DFT results

GaZn2O2N (space group P3m1), temperature: 300 by DFT-r2SCAN -> lattice thermal conductivity along c at 300 K by the Boltzmann equation in r2SCAN 37.43 W/(m K)
BeCaSi (space group P6_3/mmc) by r2SCAN+rVV10 -> density 2.26 g/cm³, energy above competing phases 28 meV/atom, cohesive energy 4.05 eV/atom, states at Fermi level 0.21 per eV per atom
Mo5P4Te2 (space group R3m), spin-orbit: if heavy by the Boltzmann equation for a metal (r2SCAN, scaled by Ziman's formula, with PBEsol's spin-orbit correction) -> phonon-limited resistivity at 77 K by Ziman's formula in r2SCAN, with any correction for spin-orbit coupling 2.83 μΩ cm
NbTa3Ca4N8 (space group R-3m) by DFT-PBEsol -> logarithmic mean energy of the phonons that couple 23.6 meV, London penetration depth without defects 54 nm, coherence length without defects 34 nm, spread of the superconducting gap over the Fermi surface 29 %, product of λ and the phonons' mean square energy 1211 meV²
TaBO4 (space group I41/amd), temperature: 300 by DFT-HSE06 -> lattice thermal conductivity along c at 300 K by the Boltzmann equation in HSE06 55.58 W/(m K)
Pb6ZrTe8 (space group Fm-3m) by r2SCAN+rVV10 -> volume 35.4 Å³/atom
Au2Pd7Sc3 (space group Cmmm) by r2SCAN+rVV10 -> magnetic moment 0.00 μB/atom
Ni8CaF24 (space group R32), wavelength: 555, thickness: 200 by DFT-r2SCAN -> contrast of the reflectance between polarisations at 555 nm 1 points